With HSE06 on r2SCAN geometries, we obtain for amorphous In-Ga-Zn oxide (In:Ga:Zn = 3:1:1) (defect-free) (remark: such values missed their lab check; a learned potential made the glass) a mean size of the quadrupole coupling C_Q of ⁶⁷Zn, highest of 8 quenched samples of 25.8 MHz, a 1σ quench-to-quench scatter of the mean absolute C_Q of ⁶⁷Zn (8 quenched samples) of 2.1 MHz, a gallium-71 mean absolute C_Q (average of 8 quenched samples) of 17.5 MHz, a mean size of the quadrupole coupling C_Q of ⁷¹Ga, lowest of 8 quenched samples of 16.0 MHz, a mean size of the quadrupole coupling C_Q of ⁷¹Ga, highest of 8 quenched samples of 20.7 MHz and a 1σ scatter of the mean absolute C_Q = e²qQ/h of ⁷¹Ga over 8 quenched samples of 1.6 MHz. Calculations on the 36 Zn atoms in amorphous gallium zinc oxide with an atomic Ga:Zn ratio of 1:1 (sample 3, generated by quenching, no defect introduced) with HSE06 on r2SCAN geometries (remark: such values missed their lab check; a learned potential made the glass) yield an absolute zinc-67 quadrupolar coupling C_Q averaged over all zinc atoms of 23.8 MHz, an average absolute nuclear quadrupole coupling constant (C_Q) of ⁶⁷Zn for the 31 sites with 4-fold oxygen coordination of 23.1 MHz and an average absolute nuclear quadrupole coupling constant (C_Q) of ⁶⁷Zn for the 3 sites with 5-fold oxygen coordination of 12.7 MHz.